First-principles data

Crystal; Symmetry; System; Theory; Remark; Result
anatase TiO2; I41/amd; Cu on Ti's site, charge +2, spin 5/2, about Cs symmetry, nucleus: O with 3 Ti at 1.91 to 2.01 Å, 3.78 Å from the atom with the most spin, mean of 2 alike; DD-PBE0 on HSE06 geometries; a lower, rearranged state exists; "Fermi contact hyperfine coupling a_iso of ¹⁷O -1.76 MHz; ¹⁷O dipolar hyperfine coupling T (A∥ = a_iso + 2T) -1.70 MHz; ¹⁷O quadrupolar coupling constant CQ -1.16 MHz; net spin within the atom's Voronoi cell 0.049 electrons"
amorphous InGaZnO4 of low density (4.75 g/cm³); -; "Ga atom (neighbours O at 1.84, 1.85, 1.85 and 1.91 Å; nearest metal Ga at 3.06 Å; 4.77 Å from the defect) at an O vacancy (charge +1; the missing O was bonded to 1 In and 1 Ga; nearest metals Ga at 1.9 Å, In at 1.9 Å, In at 3.2 Å, Zn at 3.5 Å and Zn at 3.9 Å)"; HSE06 on r²SCAN geometries; "a learned potential made the glass; this form is never the stable one in HSE06"; "spin-up minus spin-down s-electron count in the atomic PAW sphere 0.001 electrons; p component of the local spin magnetization in the PAW sphere 0.002 electrons; nd↑ − nd↓ in the atom's PAW sphere 0.001 electrons"
HfF₄(100) carrying one additional HfF₄ formula unit; -; reaction Hf(acac)3* + F* → HfF(acac)3(g) at the added Hf atom (originally bonded to 6 F), 1.52 nm^2 surface supercell; rev-vdW-DF2//r²SCAN+rVV10; "not checked against measurements; a state may be metastable; crowded by its periodic images"; energy change on desorption of the etch product 2.83 eV
Zn(C₂H₅)(hexafluoroacetylacetonate) adsorbed on Ir(111); -; hfac: hexafluoroacetylacetonate; rev-vdW-DF2; some starts fell apart, so it may be short-lived; "d(Zn_ads–Ir_surf), shortest 2.52 Å; d(C_ads–Ir_surf), shortest 2.16 Å; d(O_ads–Ir_surf), shortest 2.11 Å; Zn-C bond length of the adsorbed species 2.34 Å; r_max(C–C), adsorbate-internal bonds 1.55 Å; longest Zn-O bond length in the adsorbate 2.12 Å"
dissociative ionization of gas-phase GeCl₂(OH₂) by electron impact to give GeCl(OH₂)⁺ + Cl + 2e⁻; -; -; r²SCAN-D4//ωB97X-D3(BJ); not checked against measurements; reaction threshold energy from thermochemistry at 0 K 10.72 eV
missing O atom near the interface of amorphous HfO₂ with amorphous InGaZnO₄; -; 0.7 Å into the amorphous HfO2 from interface 2, total charge 0, reaction: the O vacancy + H2 → 2 H on its cations; r2SCAN meta-GGA; "one path at one site in one model; a lower spin state wasn't relaxed; not checked against measurements"; ETS relative to neutral site + H₂(g) 0.81 eV
gaseous WO2(NH2)⁺; -; singlet, cation of: amidodioxotungsten; ωB97X-D3(BJ); -; "centre-to-ligand W–O distance 1.676 Å; R_W–N 1.890 Å; angle subtended at W by N and O 106 degrees; O–W–O interatomic angle 108 degrees"
non-crystalline In–Ga–Zn oxide with [In]:[Ga]:[Zn] = 5:1:6; -; "O atom (bonded to 2 In and 2 Zn; 3.04 Å from the defect) at an O vacancy (charge 0; the missing O was bonded to 3 In; nearest metals In at 1.3 Å, In at 2.2 Å, In at 3.0 Å, Zn at 3.3 Å and In at 3.3 Å)"; HSE06 on r²SCAN geometries; "such values missed their lab check; a learned potential made the glass; includes a lasting rearrangement of the glass"; ¹⁷O QCC (C_Q) -1.92 MHz